DFT results

When Bi₂F₂OS (Pmc2₁, No. 26) is calculated with r²SCAN, the lowest q = 0 optical phonon frequency ν_opt (minus sign if imaginary) is -57.29 cm⁻¹.

We ran MACE-MPA-0 (machine-learned potential) on Rh₅SrY₄ (P4/mmm, No. 123) and found that its lowest q = 0 optical phonon frequency ν_opt (minus sign if imaginary) is 36.10 cm⁻¹.

We ran PBEsol on CaAuZn3 (Cmcm) and found that its lowest q = 0 optical phonon frequency ν_opt (minus sign if imaginary) is 41.73 cm⁻¹.

We ran MACE-MPA-0 (machine-learned potential) on AuInMg (F4̄3m, No. 216) and found that its lowest q = 0 optical phonon frequency ν_opt (minus sign if imaginary) is 112.3 cm⁻¹.

We ran MACE-MPA-0 (machine-learned potential) on Ag₅Sn (Cmmm, No. 65) and found that its lowest q = 0 optical phonon frequency ν_opt (minus sign if imaginary) is 68.29 cm⁻¹.

We ran PBEsol on Al₂Ca₂Ga (C2/m, No. 12) and found that its lowest q = 0 optical phonon frequency ν_opt (minus sign if imaginary) is 90.57 cm⁻¹.

When SrMg2InGe (I4mm) is calculated with PBEsol, the lowest q = 0 optical phonon frequency ν_opt (minus sign if imaginary) is 85.67 cm⁻¹.

We ran GAM on InNiPdZn (F4̄3m, No. 216) and found that its lowest q = 0 optical phonon frequency ν_opt (minus sign if imaginary) is 143.3 cm⁻¹.

We ran PET-OMat-S (machine-learned potential) on GaIn₃P₃Sb (Amm2, No. 38) and found that its lowest q = 0 optical phonon frequency ν_opt (minus sign if imaginary) is 45.37 cm⁻¹.

When PtSrZn (P6̄2m, No. 189) is calculated with LDA, the lowest q = 0 optical phonon frequency ν_opt (minus sign if imaginary) is 61.45 cm⁻¹.

We ran PET-OMat-S (machine-learned potential) on HfCo6Si6 (P6/mmm) and found that its lowest q = 0 optical phonon frequency ν_opt (minus sign if imaginary) is -91.69 cm⁻¹.

We ran PBEsol on AlInPSb (P3m1, No. 156) and found that its lowest q = 0 optical phonon frequency ν_opt (minus sign if imaginary) is 29.71 cm⁻¹.

We ran PBEsol on CsH₆KSi (F4̄3m, No. 216) and found that its lowest q = 0 optical phonon frequency ν_opt (minus sign if imaginary) is 84.85 cm⁻¹.

We ran LDA on Au₂InMg₃ (P4/mmm, No. 123) and found that its lowest q = 0 optical phonon frequency ν_opt (minus sign if imaginary) is 56.83 cm⁻¹.

When PtPd4Cu4 (I4/mmm) is calculated with PBEsol, the lowest q = 0 optical phonon frequency ν_opt (minus sign if imaginary) is 93.22 cm⁻¹.

When Ga₃NiRu₂Zr₃ (P6̄2m, No. 189) is calculated with PET-OMat-S (machine-learned potential), the lowest q = 0 optical phonon frequency ν_opt (minus sign if imaginary) is 97.18 cm⁻¹.

When Fe7Ni3 (C2/m) is calculated with PBEsol, the lowest q = 0 optical phonon frequency ν_opt (minus sign if imaginary) is 100.5 cm⁻¹.

We ran PBEsol on Ca₅Se₆Sr (C2/m, No. 12) and found that its lowest q = 0 optical phonon frequency ν_opt (minus sign if imaginary) is 97.77 cm⁻¹.

We ran MACE-MPA-0 (machine-learned potential) on Mn3Fe2Co2 (R-3m) and found that its lowest q = 0 optical phonon frequency ν_opt (minus sign if imaginary) is 61.04 cm⁻¹.

We ran SevenNet-0 (machine-learned potential) on As₃Sc₂Ti (I4/mmm, No. 139) and found that its lowest q = 0 optical phonon frequency ν_opt (minus sign if imaginary) is 53.00 cm⁻¹.

We ran SevenNet-0+D3(BJ) (machine-learned potential) on HfO₆PbSr₂ (P2₁/c, No. 14) and found that its lowest q = 0 optical phonon frequency ν_opt (minus sign if imaginary) is 72.81 cm⁻¹.

When Hf3Co2NiSi3 (P3m1) is calculated with PBEsol, the lowest q = 0 optical phonon frequency ν_opt (minus sign if imaginary) is 77.99 cm⁻¹.

We ran PBEsol on AgCl₆CoRb₂ (P3̄m1, No. 164) and found that its lowest q = 0 optical phonon frequency ν_opt (minus sign if imaginary) is 46.48 cm⁻¹.

When Al₂Ir₃Mn (P3̄m1, No. 164) is calculated with MACE-MPA-0 (machine-learned potential), the lowest q = 0 optical phonon frequency ν_opt (minus sign if imaginary) is 116.4 cm⁻¹.

We ran PBEsol on C₂NbTa₂W (P3m1, No. 156) and found that its lowest q = 0 optical phonon frequency ν_opt (minus sign if imaginary) is 75.89 cm⁻¹.

We ran MACE-MPA-0 (machine-learned potential) on As₂In₅Sb₃ (C2/m, No. 12) and found that its lowest q = 0 optical phonon frequency ν_opt (minus sign if imaginary) is 40.29 cm⁻¹.

We ran MACE-MPA-0 (machine-learned potential) on AuCu₈Ni₂ (C2/m, No. 12) and found that its lowest q = 0 optical phonon frequency ν_opt (minus sign if imaginary) is 92.65 cm⁻¹.

When Se₄SnZr (P2₁/m, No. 11) is calculated with PET-OMAD-S+D3(BJ) (machine-learned potential), the lowest q = 0 optical phonon frequency ν_opt (minus sign if imaginary) is 47.86 cm⁻¹.

When BiOS₂Te (P4/nmm, No. 129) is calculated with MACE-MPA-0 (machine-learned potential), the lowest q = 0 optical phonon frequency ν_opt (minus sign if imaginary) is 28.95 cm⁻¹.

We ran PBEsol on Al₄PdY₅ (P4/mmm, No. 123) and found that its lowest q = 0 optical phonon frequency ν_opt (minus sign if imaginary) is 57.56 cm⁻¹.

We ran MACE-MPA-0 (machine-learned potential) on BaNiSi (P4/nmm, No. 129) and found that its lowest q = 0 optical phonon frequency ν_opt (minus sign if imaginary) is 31.06 cm⁻¹.

When Cd₂MgSSe₂ (Imm2, No. 44) is calculated with PBEsol, the lowest q = 0 optical phonon frequency ν_opt (minus sign if imaginary) is 43.46 cm⁻¹.